Simulation summary

| Crystal | Case | Functional | Remark | Shortest Ti–Si bond [Å] | Maximum Ti–Si bond length [Å] | Surface–adsorbate Ti–Cl bond length [Å] | Surface–adsorbate Ti–Al bond length [Å] |
|---|---|---|---|---|---|---|---|
| bare C54-phase TiSi2(001) | surface Ti atom (bonded to 7 Si, and to Cl and Al of the adsorbate; level with the adsorbate-free surface's top heavy atom) beside intact adsorbed AlCl3, coverage = 0.64/nm2 | r2SCAN+rVV10 | the thin slab distorts; the surface is metastable, as it has a lower form; at best metastable, as a reacted form is lower; a bond of the surface opens | 2.60 | 2.78 | 2.47 | 2.88 |